Task: estimate the GGA-PBEsol result for VHfN2 (space group P-6m2, hexagonal) ((0001) biaxial strain, ε = -1.2%).
Answer: D(E) averaged from about 0.2 eV below to about 0.2 eV above EF 0.384 states/eV per atom, mean Fermi velocity ⟨vF⟩ 3.460 10⁵ m/s, strain-induced change in total energy 5.624 meV atom⁻¹ and avg. in-plane stress (+ = tension) -7.784 GPa

Task: estimate the r²SCAN result for In2AgIrBa (space group I4mm, tetragonal).
Answer: D(E) averaged from about 0.2 eV below to about 0.2 eV above EF 0.570 states/eV per atom